DFT results

* Hf2ZrC3 [P-3m1, no. 164]: phonons alone in r2SCAN, at 300 K mean free path of electrons at 300 K in r2SCAN 22.9 nm
* TlBO3 [R-3c, no. 167]: HSE06 hybrid DFT volume 11 Å³ per atom
* magnesium gallate [P21/c, no. 14]: r2SCAN meta-GGA density 4.32 g/cm³, energy above competing phases 122 meV/atom, cohesive energy 4.95 eV/atom; vs measured: MgGa2O4 (spinel, Fd-3m): density 5.298 g/cm³ (X-ray density)
* TiBe8Sn7As16 [I-4]: r2SCANh calculated band gap 1.3 eV
* ringwoodite (magnesium orthosilicate): r2SCAN meta-GGA formation energy -3.0 eV per atom; vs measured: formation enthalpy -2127 kJ/mol (ringwoodite, 298 K)
* Mg6NiO8 [Fm-3m], (211) surface, no spin: r2SCAN+U surface energy 2.4 J/m²
* Zr8Ge7RuO32 [C2, no. 5]: r2SCAN meta-GGA volume 11 Å³ per atom
* ordered Mg0.5Zn0.5SnAs2 [I-4, no. 82], F interstitial (F_i): the study of a defect (r2SCAN+rVV10, against HSE06's band edges) defect's formation energy in mid-gap, under the growth that favours it 2.09 eV, interstitial's formation energy in mid-gap, from its element -3.02 eV